DFT results

ZrN (Fm-3m), dissolved Li, rich limits set by the pure elements or spontaneous vacancies, ignoring other compounds by RPBE on r2SCAN geometries (remark: the same calculation in r2SCAN missed its lab check) -> activation energy for Zr-vacancy-mediated diffusion at equilibrium under Zr-rich conditions, referenced to the most stable site 5.12 eV, equilibrium activation energy for diffusion by the Zr vacancy mechanism, relative to its most stable site (N-rich limit) 3.15 eV